Computed values

[r2SCAN] ThNiIn [P31m, no. 157], magnesium dopant on an indium site (MgIn), 1 out of 9: a = 7.330 Å, c-axis lattice parameter = 4.135 Å, average of the 12 shortest interatomic distances from the doping site = 3.090 Å, volumetric strain based on volume per atom = -0.206 %
[PBE+D3(BJ)] Mo2SSe2Te [P3m1]: a = 3.296 Å, c-axis lattice parameter = 12.77 Å
[HSEsol] W₃SeS₅, ultrathin sheet: calculated E_g = 2.43 eV
[PBE] C54 titanium disilicide(001) surface, film thickness 8.5 Å (remark: doubtful: it includes the strain energy of another functional's geometry): surface energy σ = 1.89 J/m2
[LDA] ordered Sn₀.₂₅Si₀.₂₅Ge₀.₅ [R3m, no. 160]: a = 4.087 Å, c-axis lattice parameter = 40.18 Å
[PET-MAD-S 1.6 (machine-learned potential)] NaGaTe2 [I4/mcm]: G_H = 10.95 GPa, VRH-averaged elastic modulus E = 28.72 GPa, elastic tensor component C11 = 32.67 GPa, elastic tensor component C12 = 27.16 GPa, elastic tensor component C13 = 9.89 GPa, elastic tensor component C33 = 73.39 GPa
[PBEsol] Al₂CoCu [P4/mmm, no. 123]: a = 2.835 Å, c-axis lattice parameter = 5.977 Å
[PBE] Al7P3SbAs3 [P1]: calculated E_g = 1.38 eV
[PBE] Mo3B2 [P4/mbm], (100) surface, 12.1 Å film: calculated E_g = 0.00 eV
[PET-OMat-S (machine-learned potential)] TiMoS₂Te₂ [P6̄m2, no. 187], phosphorus dopant on a tellurium site (PTe), 1 out of 8 (remark: doubtful: it includes the strain energy of another functional's geometry): ΔE_sub = 0.36 eV
[PBEsol] InGaAlAs₃(010) surface [Imm2, no. 44], film thickness 4.1 Å: valence band maximum below the vacuum level = 5.25 eV
[r2SCAN] Sn3GeS2Se6, sheet (remark: doubtful: it includes the strain energy of another functional's geometry): ΔE_mix vs. isostructural 2D Sn₂SSe₃ and 2D Ge₂SSe₃ = 11.53 meV/atom
[r2SCAN] MnAs₂O₆ [P3̄1m, no. 162], neutral arsenic vacancy (VAs), periodic cell with 27 atoms: total spin magnetic moment of the cell = 10 Bohr magnetons, maximum local spin moment = 3.142 Bohr magnetons
[PBEsol] CoSbS (cobalt antimony sulfide) [P2₁3, no. 198], neutral sulfur antisite on the antimony site (SSb), vs. pure elements, 24 atoms/cell: E_f = 0.38 eV
[WC] rock-salt lead(II) telluride(001) surface [Fm3̄m, no. 225], film thickness 19.3 Å (remark: doubtful: it includes the strain energy of another functional's geometry): surface energy σ = 0.24 J/m2
[PBEsol] gamma-silicon nitride, carbon dopant on a nitrogen site (CN), x_C = 3.12%: total spin magnetic moment of the cell = 0.999 Bohr magnetons, maximum local spin moment = 0.248 Bohr magnetons